DFT results

Crystal	Symmetry	Case	Theory	Remark	Result
Cu2SiSe3	Cmc21	(100) surface	r2SCAN+rVV10	-	ionization energy 5.0 eV
triclinic Mg<sub>11</sub>HfBeSi<sub>11</sub>As<sub>24</sub>(11-1)	#1	-	r2SCAN meta-GGA	-	surface energy per unit area 0.8 J/m2
monoclinic CsIn<sub>2</sub>GaTh<sub>3</sub>Te<sub>3</sub>(001)	#8	-	r2SCAN+rVV10	-	surface energy per unit area 0.3 J/m2
orthorhombic CaFe<sub>4</sub>(AsO<sub>4</sub>)<sub>2</sub>(SO<sub>4</sub>)<sub>4</sub>	#70	-	r2SCAN+rVV10	-	bulk modulus B<sub>0</sub> 88 GPa
monoclinic Sc<sub>6</sub>Mg<sub>6</sub>ReAu<sub>11</sub>Sn<sub>12</sub>(100)	#6	-	the study of adsorption in BEEF-vdW (on RPBE's structures)	-	Bayesian error estimate σ for the adsorption energy of hydrogen (BEEF-vdW) 0.14 eV; Bayesian error estimate σ for the adsorption energy of sulfur (BEEF-vdW) 0.17 eV; BEEF-vdW ensemble standard deviation of E<sub>ads</sub>(H) − E<sub>ads</sub>(S) 0.20 eV
cubic LiCa<sub>4</sub>B<sub>3</sub>N<sub>6</sub>	#229	-	DD-r2SCANH	-	DD-r²SCANH E<sub>g</sub>(min. direct) − E<sub>g</sub>(fundamental) 0.85 eV
triclinic Li<sub>2</sub>CaMo<sub>6</sub>Se<sub>8</sub>(100)	#1	-	r2SCAN meta-GGA	perhaps lowered by a distortion	surface energy per unit area 0.6 J/m2
trigonal MnCoSb<sub>2</sub>(10-12)	#164	-	r2SCAN meta-GGA	-	surface energy per unit area 1.0 J/m2
cubic Pb<sub>2</sub>Lu<sub>2</sub>O<sub>7</sub>	#227	-	DD-r2SCANH with spin-orbit coupling	-	DD-r²SCANH E<sub>g</sub>(min. direct) − E<sub>g</sub>(fundamental) 0.00 eV
triclinic MoAs<sub>2</sub>S	#2	-	HSE06+D3	-	calculated density 6.09 g/cc; energy above the lowest-energy combination of other phases 92 meV atom⁻¹
orthorhombic SnO<sub>2</sub>(112)	#60	-	r2SCAN+rVV10	-	surface energy per unit area 1.7 J/m2
monoclinic Cu<sub>2</sub>BeSiTeS<sub>3</sub>	#7	-	HSE06 hybrid DFT	-	net spin moment 0.0 Bohr magnetons per atom